Computed values

1. Ti-Ni-Pt compound Ti3Ni3Pt2 (#47): r²SCAN C_abs/V of a small sphere in water (400–700 nm) 10 μm²/μm³, C_abs/V of a small sphere in water (700–1350 nm) 3.6 μm²/μm³
2. strontium magnesium palladium germanide (SrMgPdGe2) (#119): r²SCAN C_abs/V of a small sphere in water (400–700 nm) 16 μm²/μm³, C_abs/V of a small sphere in water (700–1350 nm) 11 μm²/μm³
3. Ca3ScRh8 (R3m): r²SCAN C_abs/V of a small sphere in water (400–700 nm) 15 μm²/μm³, C_abs/V of a small sphere in water (700–1350 nm) 2.6 μm²/μm³
4. Sc3ZrC2Sb2 (P3m1): r²SCAN C_abs/V of a small sphere in water (400–700 nm) 19 μm²/μm³, C_abs/V of a small sphere in water (700–1350 nm) 4.2 μm²/μm³
5. Ba-Ni-Pd-Sn compound BaNiPdSn2 (#119): r²SCAN C_abs/V of a small sphere in water (400–700 nm) 24 μm²/μm³, C_abs/V of a small sphere in water (700–1350 nm) 10 μm²/μm³
6. Nb-Ru-Pd compound Nb6RuPd (#200): r²SCAN C_abs/V of a small sphere in water (400–700 nm) 9.6 μm²/μm³, C_abs/V of a small sphere in water (700–1350 nm) 2.5 μm²/μm³
7. vanadium rhodium silicide (V12Rh3Si) (#47): r²SCAN C_abs/V of a small sphere in water (400–700 nm) 10 μm²/μm³, C_abs/V of a small sphere in water (700–1350 nm) 2.7 μm²/μm³
8. dysprosium ruthenium germanide (Dy3Ru2Ge3) (#63): r²SCAN C_abs/V of a small sphere in water (400–700 nm) 14 μm²/μm³, C_abs/V of a small sphere in water (700–1350 nm) 5.4 μm²/μm³
9. YCu2Ge2 (I4/mmm): r²SCAN C_abs/V of a small sphere in water (400–700 nm) 16 μm²/μm³, C_abs/V of a small sphere in water (700–1350 nm) 5.7 μm²/μm³
10. YMgZn2 (P63/mmc): r²SCAN C_abs/V of a small sphere in water (400–700 nm) 15 μm²/μm³, C_abs/V of a small sphere in water (700–1350 nm) 4.7 μm²/μm³
11. Y-Zn-In compound Y2Zn3In3 (#47): r²SCAN C_abs/V of a small sphere in water (400–700 nm) 13 μm²/μm³, C_abs/V of a small sphere in water (700–1350 nm) 3.9 μm²/μm³
12. yttrium copper arsenide (YCu4As2) (#136): r²SCAN C_abs/V of a small sphere in water (400–700 nm) 13 μm²/μm³, C_abs/V of a small sphere in water (700–1350 nm) 6.2 μm²/μm³
13. Pd-Pt-Bi compound Pd5PtBi2 (#55): r²SCAN C_abs/V of a small sphere in water (400–700 nm) 12 μm²/μm³, C_abs/V of a small sphere in water (700–1350 nm) 4.3 μm²/μm³
14. Ca-Zn-In compound CaZnIn4 (#63): r²SCAN C_abs/V of a small sphere in water (400–700 nm) 9.2 μm²/μm³, C_abs/V of a small sphere in water (700–1350 nm) 2.8 μm²/μm³
15. Co-Pt compound CoPt2 (#139): r²SCAN C_abs/V of a small sphere in water (400–700 nm) 13 μm²/μm³, C_abs/V of a small sphere in water (700–1350 nm) 2.8 μm²/μm³
16. Ca-Nb-Al compound CaNbAl11 (#12): r²SCAN C_abs/V of a small sphere in water (400–700 nm) 8.5 μm²/μm³, C_abs/V of a small sphere in water (700–1350 nm) 2.6 μm²/μm³
17. As3P (#63): r²SCAN C_abs/V of a small sphere in water (400–700 nm) 6.6 μm²/μm³, C_abs/V of a small sphere in water (700–1350 nm) 2.6 μm²/μm³
18. CoSi (cobalt monosilicide) (#14): r²SCAN C_abs/V of a small sphere in water (400–700 nm) 12 μm²/μm³, C_abs/V of a small sphere in water (700–1350 nm) 3.8 μm²/μm³
19. Cu-Au-Al compound Cu5AuAl2 (#55): r²SCAN C_abs/V of a small sphere in water (400–700 nm) 24 μm²/μm³, C_abs/V of a small sphere in water (700–1350 nm) 1.3 μm²/μm³
20. Pt-Au-Zn compound Pt5AuZn4 (#123): r²SCAN C_abs/V of a small sphere in water (400–700 nm) 20 μm²/μm³, C_abs/V of a small sphere in water (700–1350 nm) 5.2 μm²/μm³
21. YPt3As (I4mm): r²SCAN C_abs/V of a small sphere in water (400–700 nm) 15 μm²/μm³, C_abs/V of a small sphere in water (700–1350 nm) 4.6 μm²/μm³
22. V4Mn5Fe (P4/mmm): r²SCAN C_abs/V of a small sphere in water (400–700 nm) 9.9 μm²/μm³, C_abs/V of a small sphere in water (700–1350 nm) 5.8 μm²/μm³
23. Nb-Au-Al compound Nb12AuAl3 (#47): r²SCAN C_abs/V of a small sphere in water (400–700 nm) 12 μm²/μm³, C_abs/V of a small sphere in water (700–1350 nm) 3.8 μm²/μm³
24. V-Cr compound V3Cr (#166): r²SCAN C_abs/V of a small sphere in water (400–700 nm) 9.7 μm²/μm³, C_abs/V of a small sphere in water (700–1350 nm) 4.1 μm²/μm³
25. Ba-Au-Ga compound BaAuGa3 (#107): r²SCAN C_abs/V of a small sphere in water (400–700 nm) 18 μm²/μm³, C_abs/V of a small sphere in water (700–1350 nm) 4.6 μm²/μm³
26. Ru-Sn compound Ru3Sn7 (#229): r²SCAN C_abs/V of a small sphere in water (400–700 nm) 9.1 μm²/μm³, C_abs/V of a small sphere in water (700–1350 nm) 7.3 μm²/μm³
27. strontium lanthanum phosphide (SrLa2P) (#166): r2SCAN+rVV10 C_abs/V of a small sphere in water (400–700 nm) 25 μm²/μm³, C_abs/V of a small sphere in water (700–1350 nm) 10 μm²/μm³
28. Sr2Cu4Zn3Ga (P-4m2): r²SCAN C_abs/V of a small sphere in water (400–700 nm) 25 μm²/μm³, C_abs/V of a small sphere in water (700–1350 nm) 3.3 μm²/μm³
29. Ru-Ag-Ga compound Ru4AgGa5 (#123): r²SCAN C_abs/V of a small sphere in water (400–700 nm) 17 μm²/μm³, C_abs/V of a small sphere in water (700–1350 nm) 8.8 μm²/μm³
30. Ti-Nb-Pt-Al compound TiNbPtAl (#47): r²SCAN C_abs/V of a small sphere in water (400–700 nm) 18 μm²/μm³, C_abs/V of a small sphere in water (700–1350 nm) 4.5 μm²/μm³
31. zirconium nickel silicide (ZrNi3Si2) (#191): r²SCAN C_abs/V of a small sphere in water (400–700 nm) 15 μm²/μm³, C_abs/V of a small sphere in water (700–1350 nm) 5.8 μm²/μm³
32. Y2MoRu3 (R-3m): r²SCAN C_abs/V of a small sphere in water (400–700 nm) 10 μm²/μm³, C_abs/V of a small sphere in water (700–1350 nm) 3.8 μm²/μm³